First-principles data

Q: What does rev-vdW-DF2 give for the reaction CH3NCH* → CH3N* + CH* on Al-terminated Al3Ta(110) (remark: not checked against measurements)?
A: The ΔrE for separately adsorbed species is -0.66 eV.

Task: estimate the optB88-vdW//r2SCAN+rVV10 result for the reaction O-H* + SiMe3(NMe2) → O-SiMe3* + HNMe2 (SiMe3(NMe2) = (dimethylamino)trimethylsilane) on hydroxylated h-La₂O₃(0001) with 10.0 OH nm⁻² (supercell area of 1.20 nm²) (remark: not checked against measurements; the slab has a lower form; the surface has many forms, and lower ones may exist).
Answer: reaction energy from the separated reactants to the adsorbed products -1.87 eV, reaction energy from the separated reactants to the separated products -1.14 eV and energy of desorption of the volatile product 0.73 eV

Task: estimate the r2SCAN+rVV10//rev-vdW-DF2 result for HCOOH* dissociation to CHOH* and O* on the Ru(0001) surface with 1.9 preadsorbed EtCp ligands per nm² (A = 1.59 nm²) (remark: not checked against measurements; an adsorbed state may be short-lived).
Answer: ΔrE for separately adsorbed species -0.65 eV

Task: estimate the rev-vdW-DF2 result for the reaction CF2* → CF* + F* on W(110) (remark: not checked against measurements).
Answer: ΔrE for separately adsorbed species -2.46 eV

Q: What does optB88-vdW//rev-vdW-DF2 give for the reaction Ir(chd)* → Ir* + chd* on Ir(111) (chd: 1,3-cyclohexadiene) (remark: this method puts whole depositions too far uphill)?
A: The ΔrE for separately adsorbed species is 0.56 eV.

Task: estimate the r2SCAN+rVV10//rev-vdW-DF2 result for N₂H₄(ads) → 2 NH₂(ads) on HfN(100) with Hf/N termination (remark: not checked against measurements; the program warned about an electronic state).
Answer: ΔrE for separately adsorbed species -3.13 eV

Task: estimate the r2SCAN+rVV10//rev-vdW-DF2 result for the reaction ScCp3* → ScCp2* + (Cp)* on Al/Sc-terminated Al3Sc(111) (remark: this method puts whole depositions too far uphill).
Answer: ΔrE for separately adsorbed species -0.83 eV

Q: What does rev-vdW-DF2 give for the reaction Ni(PF3)4* → Ni(PF3)3* + PF3* on Al/Ni-terminated NiAl(110) (remark: this method puts whole depositions too far uphill)?
A: The ΔrE for separately adsorbed species is -1.19 eV.

Task: estimate the rev-vdW-DF2 result for the elementary step SiCl₃N(CH₃)₂* → N(CH₃)₂* + SiCl₃* on Si-terminated RhSi(011) in the MnP structure (b < a < c setting) (remark: not checked against measurements).
Answer: ΔrE for separately adsorbed species -0.72 eV

Q: What does r2SCAN on r2SCAN+rVV10 geometries give for the reaction Si-H + HF → Si-F + H2 of one molecule with one Si-H bond in Si-rich a-SiN:H with 13 at.% H (Si₅₂N₅₆H₁₆ model) (one typical site, r(Si–H) = 1.47 Å, CN of attacked Si = 1 H + 3 N, CN of leaving H = 1 Si) (remark: the same calculation in r2SCAN+rVV10 missed its lab check on reaction energies; the glass is a bond-switching model)?
A: The final-state energy relative to the free reactant molecule and pristine glass (by-product in the gas phase, negative if exoergic) is -1.36 eV.

Q: What does ωB97M-V//r2SCAN+rVV10 give for the reaction SiH2Cl* + H* → SiH2* + HCl(g) (elimination from an adsorbed fragment; the group's Cl leaves with the other site's H, and its Si atom bonds to that site) at neighbouring atoms of two dimers in one row (Ge-SiH2Cl and Ge-H) on Si(001)-(2×1):H surface, apart from the reacting sites (surface supercell of 2.36 nm²) (remark: not checked against measurements)?
A: The reaction energy ΔEr to the isolated products is 1.97 eV, the ΔEr to the adsorbed product state, prior to desorption is 1.77 eV and the energy required to desorb the gaseous product is 0.20 eV.

Q: What does optB88-vdW//r2SCAN+rVV10 give for the reaction O-H* + Ru(PhEt)(Et-chd) → O-Ru(Et-chd)(PhEt·H)* (Ru(PhEt)(Et-chd) = (1-ethyl-1,4-cyclohexadiene)(ethylbenzene)ruthenium) on native copper oxide modeled as Cu₂O(100) with 5.6 bridging OH nm⁻² (supercell area of 1.43 nm²) (remark: not checked against measurements)?
A: The reaction energy from the separated reactants to the adsorbed products is -0.28 eV.